Simulation summary

According to r²SCAN-L, Ti_{Ta} (site 1 of 2) in hexagonal Ta₄AlB₁₀ (#191) (25% Ti) has a density of states N(E) averaged over approximately EF ± 0.4 eV of 0.220 states/eV per atom.
According to vdW-DF-C09, Oᵢ⁰ in trigonal BaIrRhO₆ (#149) (27-atom cell) has a density of states N(E) averaged over approximately EF ± 0.4 eV of 0.640 states/eV per atom.
At the DFT-LDA level, monoclinic InGaB₃Sb₅ (#8) shows a density of states N(E) averaged over approximately EF ± 0.4 eV of 0.102 states/eV per atom.
According to HSE06 hybrid DFT, a neutral Zr vacancy (site 1 of 3) in Zr10Si7 (P-31m) (34-atom cell) has a density of states N(E) averaged over approximately EF ± 0.4 eV of 0.443 states/eV per atom.
At the MS-PBEl level, tetragonal Pt₅GaP (#123) shows a density of states N(E) averaged over approximately EF ± 0.4 eV of 0.218 states/eV per atom.
According to TASK, tetragonal Sc₂CoRuC₄ (#115) has a density of states N(E) averaged over approximately EF ± 0.4 eV of 0.470 states/eV per atom.
At the HSEsol level, CaPtGa (P-6m2) shows a density of states N(E) averaged over approximately EF ± 0.4 eV of 0.458 states/eV per atom.
According to DFT (PBEsol), Vac_{V}⁰ in rhombohedral Nb₂VN₃ (#155) (24-atom cell) has a density of states N(E) averaged over approximately EF ± 0.4 eV of 0.285 states/eV per atom.
At the HSE06 hybrid DFT level, In_{Zr} in tetragonal dizirconium silicide (Zr₂Si) (#140) (1 in 16) shows a density of states N(E) averaged over approximately EF ± 0.4 eV of 0.446 states/eV per atom.
According to WC, ScCu2Ag3 (Imm2) has a density of states N(E) averaged over approximately EF ± 0.4 eV of 0.544 states/eV per atom.
According to rVV10, trigonal LiZrMn₂Se₆ (#164) has a density of states N(E) averaged over approximately EF ± 0.4 eV of 0.503 states/eV per atom, a spin polarisation of the electronic states near the Fermi level of 21.98 % and a maximum atom-resolved spin moment of 3.455 Bohr magnetons.
According to rev-vdW-DF2, Baᵢ⁰ in rhombohedral Ba₂Pt₆BSb (#166) (30-atom cell) has a density of states N(E) averaged over approximately EF ± 0.4 eV of 0.389 states/eV per atom.
According to DFT-LDA, a neutral Cr-on-Nb antisite in Nb2CrMn (P4/mmm) (32-atom cell) has a density of states N(E) averaged over approximately EF ± 0.4 eV of 0.751 states/eV per atom.
According to DFT (PBEsol), Mg_{La}⁰ in cubic Mg₂LaAg (#216) (64-atom cell) has a density of states N(E) averaged over approximately EF ± 0.4 eV of 0.640 states/eV per atom.
According to DFT (PBEsol), rhombohedral Mo₃S₃Br (#148) has a density of states N(E) averaged over approximately EF ± 0.4 eV of 0.471 states/eV per atom.
According to DFT (PBEsol), V_{Cr}⁰ in cubic CuGaCr₄S₈ (#216) (28-atom cell) (remark: not the ground state) has a density of states N(E) averaged over approximately EF ± 0.4 eV of 0.332 states/eV per atom, a spin polarisation of the electronic states near the Fermi level of 80.60 %, a M_tot per cell of 17.94 Bohr magnetons and a maximum atom-resolved spin moment of 2.669 Bohr magnetons.